Relaxed structures from a DFT study of a Si vacancy near the interface of HfO2/SiO2 on Si(001)

They can include metastable forms and reference structures, such as a clean host or a free molecule. Learned potentials proposed many of the starting structures, and made any amorphous part.

A periodic cell (H8Hf66O260Si243, charge +2), relaxed in HSE06:
577
Lattice="10.8885 10.8885 0 -10.8885 10.8885 0 1.0762 -0.3654 37.9438" pbc="T T T"
O -2.556 8.065 0.241
O -8.026 13.573 0.175
O 2.866 13.57 0.178
O -2.558 18.962 0.233
Si -1.42 9.224 0.273
Si -6.852 14.7 0.29
Si 4.04 14.697 0.295
Si -1.418 20.117 0.267
Si 1.598 1.689 0.414
Si 2.01 7.014 0.369
Si -6.774 9.352 0.436
Si 4.115 9.351 0.434
Si 1.601 12.578 0.42
Si 2.012 17.902 0.365
Si -3.682 6.929 0.503
Si -3.68 17.824 0.497
Si -1.707 3.53 0.623
Si -3.378 12.645 0.575
Si 7.511 12.643 0.574
Si -1.705 14.42 0.625
Si 0.25 18.992 1.545
Si 0.251 8.102 1.552
Si -8.06 10.901 1.624
Si 2.833 10.901 1.627
Si 3.026 5.418 1.717
Si -2.406 10.862 1.717
Si 8.483 10.862 1.716
Si -5.213 13.626 1.663
Si 5.678 13.622 1.668
Si 3.026 16.307 1.716
Si -2.579 5.335 1.811
Si -5.251 8.147 1.755
Si 5.641 8.15 1.753
Si -2.577 16.232 1.803
Si 0.103 2.713 1.858
Si 0.105 13.605 1.861
Si -1.096 6.744 2.997
Si -9.358 9.486 2.999
Si -3.85 9.524 3.049
Si 1.537 9.486 3.001
Si -6.615 12.222 2.977
Si 4.279 12.218 2.985
Si -1.096 17.637 2.994
Si 1.561 4.111 3.064
Si -6.547 6.751 3.127
Si 4.344 6.755 3.124
Si 7.039 9.526 3.05
Si 1.566 15.001 3.068
Si -1.104 1.244 3.193
Si -3.959 4.051 3.17
Si -1.101 12.133 3.192
Si -3.96 14.951 3.159
Si 0.213 5.433 4.442
Si -7.981 8.139 4.385
Si -2.48 8.114 4.368
Si 2.918 8.141 4.388
Si -5.26 10.865 4.38
Si 5.635 10.863 4.391
Si -2.536 13.549 4.432
Si -7.962 13.579 4.373
Si 2.934 13.581 4.377
Si 0.215 16.329 4.438
Si -2.479 19.004 4.37
Si -2.539 2.644 4.45
Si -5.246 5.415 4.536
Si -10.636 10.782 4.495
Si 0.262 10.787 4.492
Si -5.245 16.309 4.533
Si -1.161 4.04 5.776
Si 4.25 4.032 5.793
Si -3.828 6.782 5.798
Si 1.571 6.79 5.774
Si -1.144 9.443 5.787
Si -6.604 9.49 5.753
Si 4.293 9.489 5.766
Si -9.288 12.21 5.779
Si -3.903 12.198 5.768
Si 1.613 12.208 5.782
Si 6.989 12.18 5.8
Si -1.151 14.927 5.768
Si 4.258 14.916 5.803
Si -3.828 17.673 5.8
Si 1.567 17.681 5.783
Si -1.151 20.33 5.801
Si 0.2 2.662 7.128
Si 2.913 5.419 7.132
Si -5.233 8.133 7.128
Si 5.67 8.133 7.145
Si -7.949 10.846 7.146
Si -2.519 10.833 7.098
Si 8.361 10.798 7.146
Si -5.252 13.565 7.12
Si 0.222 13.567 7.124
Si 5.644 13.561 7.138
Si 2.915 16.309 7.131
Si -2.502 5.396 7.168
Si 0.209 8.1 7.157
Si 2.957 10.854 7.158
Si -2.491 16.286 7.156
Si 0.2 18.99 7.171
Si 1.538 4.074 8.469
Si -6.594 6.757 8.491
Si -1.15 6.763 8.533
Si 4.299 6.753 8.492
Si -3.847 9.482 8.476
Si 1.575 9.467 8.484
Si -6.579 12.213 8.495
Si -1.159 12.188 8.458
Si 4.328 12.207 8.52
Si 9.71 12.187 8.486
Si -3.887 14.91 8.475
Si 1.576 14.945 8.483
Si 6.993 14.918 8.502
Si -1.145 17.63 8.547
Si 1.567 20.364 8.499
Si 7.036 9.441 8.554
Si 2.905 2.697 9.79
Si -5.216 10.833 9.823
Si 0.176 10.803 9.813
Si 11.039 10.789 9.839
Si -2.522 13.554 9.821
Si 2.972 13.618 9.828
Si 0.195 5.39 9.882
Si 5.662 5.378 9.851
Si -7.943 8.129 9.856
Si -2.526 8.13 9.884
Si 2.958 8.128 9.854
Si 5.704 10.852 9.876
Si 8.34 13.54 9.856
Si 0.232 16.278 9.874
Si 5.639 16.281 9.867
Si 8.361 8.036 9.96
Si 1.6 12.18 11.034
Si 1.538 1.321 11.074
Si -1.219 4.038 11.193
Si 4.263 4.07 11.212
Si -3.909 6.766 11.218
Si 1.568 6.787 11.203
Si -6.527 9.478 11.193
Si 4.363 9.473 11.199
Si -3.81 12.146 11.227
Si -1.15 14.888 11.171
Si 1.589 17.657 11.223
Si 6.993 6.615 11.342
Si -1.184 9.5 11.263
Si 9.699 9.453 11.294
Si 7.022 12.195 11.297
Si 4.305 14.944 11.283
Si 0.149 2.6 12.427
Si -7.919 10.924 12.377
Si 2.985 10.919 12.409
Si -5.491 13.266 12.359
Si 0.22 13.438 12.386
Si -2.564 5.413 12.576
Si 2.901 5.428 12.589
Si -5.214 8.129 12.633
Si 0.206 8.129 12.582
Si 5.712 8.126 12.628
Si 2.946 16.353 12.623
Si 0.24 19.005 12.604
Si -2.549 10.811 12.724
Si 8.334 10.799 12.702
Si 5.676 13.575 12.665
Si -2.449 16.143 12.694
Si 1.481 3.992 13.715
Si 1.609 9.614 13.735
Si 1.49 14.869 13.69
Si -9.209 9.577 13.765
Si -1.176 6.775 13.923
Si 4.115 6.981 13.943
Si -1.134 12.25 13.926
Si 4.265 12.18 13.941
Si 9.774 12.171 13.937
O -3.024 15.027 13.851
Si -6.626 12.14 14.016
Si 7 14.971 14.035
Si -1.114 17.623 13.972
Si -3.888 9.428 14.142
Si 4.237 17.769 14.052
Si 7.006 9.432 14.158
Si -2.021 14.19 14.925
Si -0.177 15.772 15.03
Si 2.599 2.525 15.094
Si 0.018 5.154 15.079
Si 2.599 13.393 15.085
Si 0.562 0.172 15.167
Si -2.18 2.928 15.198
Si -7.618 8.727 15.243
Si 3.222 8.838 15.236
Si 5.106 10.384 15.243
Si 0.512 11.088 15.182
Si -5.048 5.736 15.317
Si -5.775 10.32 15.261
Si -2.654 7.808 15.46
Si 8.263 7.8 15.456
O 1.565 1.382 15.613
Si 5.535 6.226 15.569
O 1.548 12.264 15.619
O -1.062 4.046 15.661
O 7.042 6.674 15.711
O -3.833 6.731 15.753
H 0.831 5.771 16.147
O -2.841 13.67 16.243
H 0.484 16.121 16.288
O 3.042 3.354 16.416
O 3.01 14.23 16.407
O 8.171 13.04 16.525
O 0.281 10.246 16.566
H -5.495 10.797 16.644
O 0.312 21.123 16.554
O 2.471 8.679 16.697
H 5.388 10.775 16.652
O 5.091 16.294 16.717
O 2.473 19.518 16.698
O 4.984 5.569 16.882
O -1.984 8.092 16.929
O -2.036 18.945 16.961
Si 1.278 20.253 17.548
Si 1.254 9.379 17.558
O 6.475 14.45 17.84
Si -3.049 13.769 17.868
O -4.484 14.537 17.944
Si 2.541 3.385 17.966
O -0.873 5.917 17.961
Si 7.842 13.604 18.012
Si 2.59 14.275 17.974
O -0.844 16.844 18.018
O 1.03 3.985 18.061
O 1.087 14.898 18.139
Si 5.317 15.538 18.122
Si -1.117 7.503 18.185
O 0.323 8.238 18.207
Si -1.127 18.419 18.227
O 0.3 19.169 18.225
Si 5.237 4.702 18.254
O -1.643 14.425 18.373
O -1.687 3.482 18.483
O -8.246 12.782 18.533
O 2.669 12.78 18.547
Si -0.42 4.508 18.649
O 3.84 15.085 18.632
O 3.755 4.219 18.679
O -8.922 10.27 18.688
O 1.933 10.277 18.705
O -3.362 12.432 18.719
Si -0.374 15.427 18.674
O 7.406 12.418 18.985
O -4.933 5.577 19.276
O 5.87 5.65 19.376
Si -8.839 11.661 19.524
Si 2.056 11.671 19.537
O -1.895 7.759 19.601
O -1.913 18.676 19.637
O 0.547 1.282 19.878
O -4.229 10.168 19.872
O 0.565 12.202 19.895
O 6.645 10.096 19.986
Si -3.377 11.55 20.106
O -0.192 4.768 20.206
O -0.212 15.651 20.238
Si 7.512 11.454 20.267
O 9.112 11.181 20.421
O -1.792 11.26 20.366
Si -4.506 5.231 20.806
O -7.963 11.518 20.856
O 2.929 11.503 20.87
Si -4.519 16.129 20.876
Si -0.528 11.979 21.04
Si -0.518 1.062 21.051
O -3.069 4.573 21.081
O -3.081 15.455 21.07
Si -1.693 8.026 21.197
Hf -4.876 8.875 21.218
Si -1.712 18.922 21.24
Hf 5.98 8.85 21.347
O 5.279 15.095 21.435
O -4.508 6.716 21.474
O -0.519 8.982 21.546
O -3.88 12.221 21.486
O -5.625 15.091 21.471
O 6.385 6.715 21.553
O 3.261 16.698 21.649
O -0.522 19.858 21.586
O 3.24 5.807 21.676
O 7.07 12.109 21.659
Hf -1.187 4.502 21.838
O 4.132 8.27 21.849
O -0.869 2.45 21.882
O -6.701 8.28 21.862
O -0.86 13.36 21.884
Hf -1.205 15.395 21.867
O -3.039 8.626 21.985
O -1.581 6.624 22.055
O 7.852 8.626 22.07
O -1.603 17.508 22.077
O 1.586 18.655 22.111
O 2.826 3.202 22.174
Si 3.864 4.418 22.215
O 1.541 7.744 22.15
O 2.859 14.079 22.169
Si 3.886 15.308 22.194
O 0.132 0.31 22.329
O 0.077 11.198 22.324
Si 3.041 18.131 22.348
Si 3.004 7.24 22.372
O -5.437 10.308 22.51
O 5.365 10.324 22.599
Hf -7.775 11.979 22.779
Hf 3.147 11.964 22.788
O 0.379 4.853 23.145
Hf 0.676 9.278 23.112
Hf 0.709 20.157 23.11
O 0.382 15.743 23.151
Hf -3.324 6.69 23.311
O -8.287 10.004 23.253
O 2.567 10.004 23.281
Hf 7.577 6.71 23.375
Hf -4.31 11.824 23.424
O -6.009 12.874 23.529
Hf 6.571 11.778 23.555
O 4.89 12.88 23.594
O 1.56 1.865 23.712
O 1.569 12.743 23.691
O -4.422 5.064 23.813
O 3.83 15.546 23.843
O -4.424 15.958 23.824
O 3.823 4.648 23.864
O -2.042 4.911 23.93
Hf -0.463 12.47 23.949
O -2.497 12.93 23.941
Hf -0.467 1.578 23.955
O 3.341 7.269 24.043
O 8.396 12.923 24.003
O -2.04 15.809 23.954
O 3.363 18.15 24.018
O -5 7.659 24.053
O 5.865 7.675 24.056
Hf -6.422 9.247 24.084
Hf 1.822 3.875 24.187
Hf 4.416 9.253 24.158
Hf 1.84 14.757 24.168
O 0.587 18.75 24.635
Hf -0.477 6.083 24.723
O 0.561 7.877 24.652
O 10.636 10.648 24.729
O -0.251 10.652 24.728
Hf -0.458 16.961 24.747
O -2.169 7.483 24.77
O -4.665 10.239 24.824
O -2.142 18.387 24.81
O 6.215 10.196 24.906
Hf 5.032 5.967 24.997
O -7.191 11.28 25.032
Hf -3.406 14.542 25.014
Hf 7.491 14.547 25.016
Hf 5.041 16.855 24.983
O 3.707 11.252 25.065
O 0.112 13.995 25.249
O 0.103 3.103 25.259
O 1.36 5.53 25.455
O -4.321 12.625 25.469
O 6.575 12.608 25.543
O 1.385 16.413 25.452
Hf -6.356 13.116 25.685
Hf 4.537 13.122 25.723
O 2.706 3.042 25.885
O 2.706 13.927 25.877
O -5.315 14.943 25.925
O 5.577 14.94 25.917
Hf 2.14 7.358 26.013
O -7.175 8.829 25.982
O 3.7 8.814 26.046
Hf 2.168 18.25 25.995
O -4.19 6.302 26.326
O 6.701 6.303 26.322
O 3.741 6.07 26.506
O -2.284 9.799 26.496
O 8.608 9.806 26.534
O 3.758 16.963 26.501
O -1.115 6.036 26.597
O -1.094 16.915 26.619
Hf -4.065 10.686 26.702
O 1.456 0.807 26.847
Hf -2.594 7.618 26.775
Hf 8.301 7.62 26.807
Hf -0.368 10.46 26.784
Hf 10.529 10.465 26.785
Hf 6.823 10.673 26.771
O -2.91 3.791 26.911
O 1.274 9.157 26.874
Hf -7.869 10.508 26.89
Hf 3.01 10.51 26.928
O 1.451 11.698 26.854
O -2.911 14.672 26.904
O 1.281 20.04 26.858
O -0.961 1.491 27.044
O -0.967 12.378 27.023
Hf 0.931 2.743 27.162
Hf 0.929 13.635 27.155
O -6.193 11.817 27.315
O 4.686 11.817 27.351
O -4.397 8.877 27.536
O 6.513 8.846 27.569
Hf -4.38 4.957 27.9
Hf -4.383 15.835 27.898
O -0.922 7.967 28.016
O -0.918 18.849 28.034
O 1.93 6.933 28.065
O -3.639 12.06 28.142
O 1.948 17.827 28.054
O -0.509 3.949 28.2
O 7.258 12.06 28.19
O -0.512 14.825 28.202
O 2.237 3.817 28.314
O 2.239 14.703 28.31
Hf -2.025 13.408 28.372
Hf 8.868 13.42 28.381
Hf 3.371 5.5 28.49
O -2.869 6.21 28.546
O -5.983 14.596 28.464
O 4.908 14.594 28.454
Hf 3.373 16.392 28.485
O -2.867 17.087 28.55
Hf -0.938 5.891 28.741
O -5.676 6.434 28.837
O 5.212 6.425 28.84
O -8.106 9.747 28.85
Hf -0.935 16.768 28.755
O 2.76 9.751 28.882
O -0.274 10.361 28.862
O 10.631 10.355 28.862
Hf 0.821 8.541 28.976
Hf 0.838 19.424 28.968
Hf -5.297 12.789 29.191
Hf 5.594 12.803 29.205
O 0.918 1.899 29.352
Hf -5.124 8.379 29.374
Hf 5.767 8.358 29.397
O 0.917 12.786 29.357
O -3.595 14.375 29.403
O 7.293 14.385 29.413
O -5.489 10.525 29.645
O 5.4 10.505 29.642
O -7.166 12.423 29.882
O 3.729 12.423 29.9
O 0.166 6.963 30.109
O 0.187 17.846 30.108
Hf 2.355 3 30.196
Hf 2.354 13.887 30.195
O -1.634 12.774 30.258
O 9.266 12.78 30.265
O 2.89 5.134 30.372
O -3.52 8.248 30.369
O 7.376 8.23 30.38
O 2.897 16.017 30.367
Hf -7.289 10.394 30.513
Hf 3.611 10.393 30.528
Hf -0.001 11.398 30.579
Hf 10.893 11.399 30.575
O -1.348 4.66 30.769
O -1.346 15.549 30.771
O -6.472 8.516 30.887
O 4.415 8.508 30.904
O 0.888 9.38 30.883
O 0.919 20.268 30.873
O -5.032 13.391 31.239
O 5.858 13.394 31.249
Hf -2.964 14.144 31.394
Hf 7.93 14.146 31.402
O 1.944 0.869 31.598
O 1.939 11.753 31.604
O 1.07 3.706 31.666
O 1.071 14.598 31.663
Si -3.179 8.431 31.934
Si 7.721 8.423 31.943
Si -0.301 4.509 31.978
Si -0.299 15.4 31.981
O 3.52 3.412 32.051
O -3.812 4.933 32.102
Hf 0.266 7.881 32.138
O 3.518 14.298 32.055
O -3.816 15.82 32.095
Hf 0.282 18.772 32.132
O -1.721 7.867 32.191
O -1.706 18.755 32.191
O 2.401 7.233 32.262
O -3.424 9.974 32.321
O 7.471 9.968 32.322
O -1.008 11.005 32.274
O 9.887 10.996 32.268
O 2.408 18.122 32.253
Hf 2.521 5.206 32.454
Si -6.058 13.499 32.507
Si 4.828 13.498 32.512
Hf 2.527 16.097 32.451
O 0.356 5.83 32.615
O -3.065 12.619 32.641
O 7.829 12.612 32.639
O 0.361 16.722 32.616
O -7.68 9.857 32.694
O 3.207 9.855 32.701
O -4.377 7.607 32.756
O 6.523 7.603 32.767
Si 8.421 11.149 32.922
Si -2.474 11.155 32.924
O -6.645 12.025 32.876
O 4.241 12.022 32.877
O 4.737 16.86 32.946
O 4.739 5.973 32.952
Hf -6.824 7.976 32.953
Hf 4.057 7.971 32.965
Si -8.151 11.377 32.987
Si 2.733 11.375 32.992
O -1.094 3.599 33.097
Si -4.505 5.959 33.1
Si 6.387 5.956 33.101
O -1.089 14.489 33.101
O 0.289 8.709 33.944
O -5.464 14.196 33.856
O 5.424 14.194 33.861
O 0.3 19.599 33.939
O 1.917 0.789 34.308
O 1.916 11.674 34.315
O 2.445 5.213 34.416
O 2.448 16.104 34.413
O -3.705 5.856 34.52
O -2.615 10.961 34.547
O 8.281 10.958 34.546
O -3.695 16.732 34.517
Si -0.893 3.435 34.751
O 3.421 7.629 34.826
Si -0.889 14.323 34.755
O 3.428 18.52 34.815
O 0.628 2.882 35.115
O 0.632 13.769 35.12
O -1.262 4.9 35.311
O -1.629 7.45 35.273
O -2.077 13.388 35.282
O 8.809 13.386 35.281
O -1.253 15.789 35.318
O -1.621 18.338 35.266
O 3.49 2.515 35.355
Si 2.451 6.46 35.436
Si -0.134 8.123 35.372
O 3.492 13.4 35.36
Si -5.775 13.666 35.378
Si 5.116 13.661 35.382
Si 2.459 17.353 35.43
Si -0.127 19.014 35.367
Si 1.958 1.941 35.454
Si -2.409 6.051 35.487
O 6.213 12.447 35.518
O -4.676 12.455 35.521
Si 1.96 12.828 35.46
Si -2.402 16.939 35.484
Si -3.065 12.128 35.562
Si 7.825 12.124 35.56
O 0.946 6.981 35.74
O 0.955 17.875 35.739
O -0.089 9.19 36.631
O 5.439 14.648 36.645
O -5.456 14.654 36.641
O -0.086 20.083 36.625
O 1.874 1.23 36.912
O 2.873 5.882 36.901
O 1.876 12.117 36.918
O 2.882 16.774 36.895
O -3.032 5.976 36.988
O -3.031 16.871 36.983
O -2.74 11.661 37.068
O 8.149 11.658 37.067
H -0.147 3.602 37.244
H -5.045 9.562 37.176
H 5.841 9.559 37.172
H -0.143 14.485 37.244
O -6.784 7.859 37.915
O 4.105 7.857 37.916
